Simulation summary

At the ωB97X-D3(BJ) level, gaseous P(iPr)3 (name: triisopropylphosphine) shows a shortest P–C bond length (central atom to ligand) of 1.860 Å, a longest P(center)–C(ligand) distance of 1.871 Å, a smallest C–P–C bond angle of 103 deg and a largest C–P–C bond angle of 104 deg.